Task: estimate the harmonic transition-state theory on optB88-vdW//rev-vdW-DF2 result for Si2H6* → 2 SiH3* on O-precovered Mo(110) (8.0 O/nm²) (1.12 nm² cell) (remark: the same calculation in rev-vdW-DF2 missed its lab check on clean surfaces' barriers; the layer rearranges into a higher form than its reference, and a lower one may exist).
Answer: log10 of the reaction probability per collision from the gas (300 °C, if the layer doesn't block it) 0.0